DFT results

r2SCAN+rVV10 gives the band of the symmetric Si-C stretch of CH3 bonded to Si (mixed with the symmetric Si-O stretch of O bonded to two Si; 4 modes per cell) on (101) surface of low cristobalite (SiO₂) carrying 2.4 Me3SiO and 2.4 OH groups per nm² (cell covering 1.6 square nanometres) (remark: not checked against measurements; one of several forms of this termination; less sure, as it couples to atoms that were held) an infrared intensity I_⊥ (per cell, field perpendicular to the surface plane) of 18 km/mol.